With PBEsol, we obtain for Bi₃SbSe₃Te₃ [Cm, #8] (remark: doubtful: it includes the strain energy of another functional's geometry) a mixing energy relative to Sb₄Se₃Te₃ and Bi₄Se₃Te₃ in the C2/m structure of -0.171 meV/atom.
Calculations on LaScSb₂O₆ [R3m, #160] with LDA yield a volume of 17 Å³ per atom.
Calculations on a neutral carbon vacancy in tetragonal lanthanum dicarbide [I4/mmm, #139] (supercell of 24 atoms) with PBE yield a density of states N(E) averaged over approximately EF ± 0.4 eV of 0.321 states/eV per atom.
Calculations on the (110) surface plane of Heusler FeCo₂Ge (film thickness 8.1 Å) with PBE yield a work function φ of 4.7 eV.